With r2SCAN, we obtain for tetragonal Hf2Ni2Pd in P4/mbm, No. 127 a shear modulus of 64 GPa and a Young's modulus of 171 GPa.
Calculations on tetragonal HfIr2 in I41/amd, No. 141 with PBEsol yield a shear modulus of 129 GPa and a Young's modulus of 334 GPa.
Calculations on Mg8In7RuF40 in C2 with r2SCAN yield a shear modulus of 40 GPa and a Young's modulus of 105 GPa.
With r2SCAN+rVV10, we obtain for rhombohedral Hf4CN3 in R-3m, No. 166 a shear modulus of 185 GPa and a Young's modulus of 454 GPa.
Calculations on monoclinic CoMn(PO4)2 in P21/m, No. 11 with r2SCAN+U yield a shear modulus of 48 GPa and a Young's modulus of 116 GPa.
With r2SCAN+rVV10, we obtain for rhombohedral Cs4CaCl6 in R-3c, No. 167 a shear modulus of 9 GPa and a Young's modulus of 24 GPa.
With r2SCAN+rVV10, we obtain for Sr3Fe2O5 in Immm a shear modulus of 63 GPa and a Young's modulus of 160 GPa.
Calculations on orthorhombic SrY15Pt16P16 in Fmm2, No. 42 with r2SCAN yield a shear modulus of 53 GPa and a Young's modulus of 139 GPa.
Calculations on CaAgP in P-62m with r2SCAN yield a shear modulus of 45 GPa and a Young's modulus of 112 GPa.
With r2SCAN+rVV10, we obtain for Y2MgSe4 spinel a shear modulus of 21 GPa and a Young's modulus of 56 GPa.
Calculations on orthorhombic Cs2KAuGe4 in Pmmn, No. 59 with r2SCAN yield a shear modulus of 8 GPa and a Young's modulus of 22 GPa.
With r2SCAN, we obtain for Pt3CuAl in Cmmm a shear modulus of 77 GPa and a Young's modulus of 207 GPa.
With PBEsol, we obtain for Zr2GaN in P63/mmc a shear modulus of 98 GPa and a Young's modulus of 243 GPa.
Calculations on orthorhombic Ti2PtAl3 in Cmmm, No. 65 with r2SCAN yield a shear modulus of 83 GPa and a Young's modulus of 209 GPa.
With r2SCAN+rVV10, we obtain for orthorhombic Mg2CdS3 in Cmc21, No. 36 a shear modulus of 19 GPa and a Young's modulus of 51 GPa.
Calculations on CrB-type NiB with r2SCAN+rVV10 yield a shear modulus of 124 GPa and a Young's modulus of 324 GPa.